DFT results

Task: estimate the HSE06 result for sulfur replacing oxygen in bixbyite indium oxide (charge +1, spin 1/2, about C1 symmetry, nucleus: In with 6 O at 2.12 to 2.25 Å, 3.57 Å from the atom with the most spin) (remark: this charge is never the stable one; the isotropic part lacks core polarization).
Answer: isotropic part of the ¹¹⁵In hyperfine interaction -52.3 MHz and axial hyperfine parameter b for indium-115 (with A∥ = a + 2b) -1.38 MHz

Q: What does DD-PBE0 on HSE06 geometries give for a zinc vacancy in IGZO in #10 (Ga and Zn ordered in rows, charge +1, spin 1/2, about C1 symmetry, nucleus: In with 6 O at 2.09 to 2.37 Å, 2.37 Å from the atom with the most spin) (remark: the state is in doubt; the isotropic part lacks core polarization)?
A: The isotropic part of the ¹¹⁵In hyperfine interaction is -54.2 MHz and the axial hyperfine parameter b for indium-115 (with A∥ = a + 2b) is 7.07 MHz.